Q: What does r²SCAN give for AgCd7 [Fm-3m, No. 225]?
A: The density of states within about 0.4 eV of the Fermi energy is 0.350 states/eV per atom.

Task: estimate the r²SCAN result for Nb2Ta2Y3LaO16 [C2, No. 5].
Answer: density 6.598 g/cm³, mean NN distance 1.963 angstrom, lattice parameter a 7.725 angstrom, lattice constant b 11.10 angstrom, unit-cell parameter c 7.110 angstrom and conventional unit cell angle β 93.00 °

Task: estimate the HSE06@PBE result for GeSi2 [C2/m, No. 12].
Answer: calculated minimum direct band gap 1.100 eV

Q: What does GGA-PBE give for Fe on the Pt site in Al3Cu2PtIr2 [Cmm2, No. 35] (1 out of 4)?
A: The density of states within about 0.4 eV of the Fermi energy is 0.422 states/eV per atom, the electron spin polarization in an energy window around EF is -7.56 %, the total spin magnetic moment of the cell is 2.948 μB and the highest spin moment of any atom is 2.734 μB.

Q: What does GGA-PBEsol give for N on the O site (next to 2 Fe and 1 Nb) in ferric niobate [Cmmm, No. 65] (1-in-16 doping, with +2% equibiaxial strain parallel to (001), a {001} plane of the underlying tetragonal lattice) (remark: not the ground state; doubtful)?
A: The density of states within about 0.4 eV of the Fermi energy is 0.288 states/eV per atom and the electron spin polarization in an energy window around EF is -55.27 %.

Task: estimate the WC result for a neutral H interstitial in KSrNbPO6 [F-43m] (40-atom cell).
Answer: density of states within about 0.4 eV of the Fermi energy 0.311 states/eV per atom

Task: estimate the r²SCAN result for a neutral O interstitial defect in Si7C [Amm2, No. 38] (32-atom host supercell, Si-rich regime).
Answer: E_form -3.20 eV

Task: estimate the LDA result for a TiSi3C4(11-20) slab [P3m1, No. 156] (6.3 Å thin film).
Answer: VBM depth below vacuum 5.18 eV

Q: What does GGA-PBEsol give for a gallium(III) antimonide(110) slab (8.6 Å thin film)?
A: The mean NN distance is 2.638 angstrom, the film thickness measured between the outermost atomic centers is 7.077 angstrom and the minimum interatomic distance is 2.626 angstrom.

Task: estimate the LDA result for a 2D sheet of 3R-MoSSe [R3m, No. 160] (1-layer).
Answer: hole effective mass mh* harmonically averaged over directions 0.670 m₀

Task: estimate the MACE-MPA-0+D3(BJ) (machine-learned potential) result for a sheet of GeCrTe3 [R-3] (1 layer).
Answer: cleaving energy 0.47 J/m2

Q: What does LDA give for SbVS4 [P-6m2, No. 187]?
A: The density of states within about 0.4 eV of the Fermi energy is 0.574 states/eV per atom, the electron spin polarization in an energy window around EF is -12.20 % and the highest spin moment of any atom is 0.663 μB.